{"compound": "β-ZrF4(100) decorated with a single ZrF4 unit", "system": "reaction Zr* + 4 F* + H2(g) → ZrHF3(g) + HF(g) at the added Zr atom (originally bonded to 6 F), cell area 1.54 nm²", "method": "RPBE//r²SCAN+rVV10", "remark": "r2SCAN+rVV10 missed its lab check on which materials etch", "energy of the overall reaction per atom removed [eV]": 1.90}
{"compound": "amorphous Ga2O3 (a-Ga2O3)", "system": "Ga atom (with a share of the trapped electrons; neighbours O at 1.90, 1.91, 1.93 and 2.21 Å; nearest metal Ga at 2.48 Å; 1.76 Å from the defect) at an O vacancy with one H 2.6 Å away (charge -1; as H on metal; the missing O was bonded to 4 Ga; the metals nearest to the vacant site are Ga at 1.5 Å, Ga at 1.8 Å, Ga at 2.3 Å, Ga at 2.3 Å and Ga at 3.3 Å)", "method": "HSE06 on r²SCAN geometries", "remark": "such values missed their lab check; a learned potential made the glass; metals trap two of the electrons", "⁷¹Ga C_Q [MHz]": -20.8, "EFG tensor asymmetry": 0.14}
{"compound": "gaseous Al(OH)3", "method": "ωB97X-D3(BJ)", "dipole moment [D]": 0.00}
{"compound": "wurtzite aluminum nitride", "system": "Cr-on-Al substitution (Cr_Al), charge -2, spin 5/2, about C3v symmetry, nucleus: Al with 4 N at 1.87 to 1.90 Å, 5.3 Å from the atom with the most spin, mean of 6 alike", "method": "r²SCAN on HSE06 geometries", "²⁷Al nuclear quadrupole coupling constant (NQCC) [MHz]": 2.15, "Voronoi spin population of the atom [electrons]": 0.003}
{"compound": "gaseous norbornadiene", "system": "name: bicyclo[2.2.1]hepta-2,5-diene", "method": "G0W0@ωB97X-D3(BJ)//ωB97X-D3(BJ)", "remark": "not checked against measurements", "electron binding energy of occupied level 12, numbered downward from the highest with degenerate levels taken together [eV]": 22.4, "electron binding energy of occupied level 13, numbered downward from the highest with degenerate levels taken together [eV]": 23.6, "electron binding energy of occupied level 14, numbered downward from the highest with degenerate levels taken together [eV]": 27.4}
{"compound": "Hf(NMe2)4 adsorbed on bare 4H-SiC(11-20)", "system": "molecular adsorbate, areal density 0.93 nm⁻²", "method": "r²SCAN+rVV10", "remark": "this method missed its lab check; partly dissociated, with a bond stretched by over 18%", "Ead (negative values indicate attraction to the surface) [eV]": -5.58}
{"compound": "Si3N4(0001) (β phase, clean surface)", "system": "band of the Si-N stretch of N bonded to two C and Si (mixed with the symmetric N-C stretch of CH3 bonded to N; one mode per cell) at the reacting site after the step SiMe3(NMe2) → SiMe3* + NMe2*, simulation cell of 1.5 nm²", "method": "r²SCAN+rVV10", "remark": "not checked against measurements; the product may have lower forms", "IR intensity per cell from the dynamic dipole normal to the surface [km/mol]": 3.2}
{"compound": "Si(100)-(2×1), with one I on each dimer atom", "system": "etch step (*Si)2(*SiI)SiI + H(g) → Si-H-Si, with the radical bridging the two atoms whose bond has parted (H• breaking the Si-Si back bond), 1.18 nm² cell", "method": "HSE06-D3(BJ)//r²SCAN+rVV10", "remark": "not checked against measurements; includes the strain of a crowded layer", "ΔE (separated reactants → product) [eV]": -0.86}